DFT results

Na substituting for Al in WAl12 (space group Im-3) (1 in 24) was studied in r²SCAN, where its a-axis length equals 7.598 Å, its doped-site bond distance d_avg, averaged over the 11 nearest neighbours equals 2.928 Å and its per-atom volume change ΔV/V0 equals 2.380 %.
An Ag substitutional on Zn in LaPt2Zn2 (space group P2/m) (1 in 12) was studied in r²SCAN, where its a-axis length equals 4.195 Å, its b-axis length equals 4.121 Å, its unit-cell edge length c equals 5.697 Å, its doped-site bond distance d_avg, averaged over the 4 nearest neighbours equals 2.741 Å and its per-atom volume change ΔV/V0 equals 0.546 %.
Na substituting for Zn in spinel ZnGa2O4 (space group Fd-3m) (1 in 8) was studied in r²SCAN, where its a-axis length equals 8.357 Å, its doped-site bond distance d_avg, averaged over the 4 nearest neighbours equals 2.122 Å and its per-atom volume change ΔV/V0 equals 1.062 %.
An Al substitutional on Ga in β-AgGaO2 (1 in 8) was studied in r²SCAN, where its a-axis length equals 5.516 Å, its b-axis length equals 7.133 Å, its unit-cell edge length c equals 5.493 Å, its doped-site bond distance d_avg, averaged over the 4 nearest neighbours equals 1.764 Å and its per-atom volume change ΔV/V0 equals -0.880 %.
Within HSE, a Zr substitutional on Ca in Ca2Al2O5 (space group Ima2) (1 in 8) is found to have an a-axis length of 14.18 Å, a b-axis length of 5.417 Å, a unit-cell edge length c of 5.269 Å, a doped-site bond distance d_avg, averaged over the 7 nearest neighbours of 2.389 Å and a per-atom volume change ΔV/V0 of -0.364 %.
A Cl substitutional on S in zinc-blende ZnS (1 in 16) was studied in r²SCAN, where its a-axis length equals 5.435 Å, its doped-site bond distance d_avg, averaged over the 4 nearest neighbours equals 2.570 Å and its per-atom volume change ΔV/V0 equals 2.891 %.
PdNi4 (space group I4/mmm) was studied in GGA-PBEsol, where its a-axis length equals 2.556 Å, its unit-cell edge length c equals 17.31 Å, its ρ equals 10.02 g cm⁻³, its mean nearest-neighbor separation equals 2.457 Å and its minimum atomic pair distance r_min equals 2.433 Å.
A Cu substitutional on Co (site 3 of 3) in Co5Pd (space group P4/mmm) (5% Cu) was studied in GGA-PBEsol, where its a-axis length equals 2.556 Å, its unit-cell edge length c equals 10.31 Å, its doped-site bond distance d_avg, averaged over the 12 nearest neighbours equals 2.496 Å and its per-atom volume change ΔV/V0 equals 0.364 %.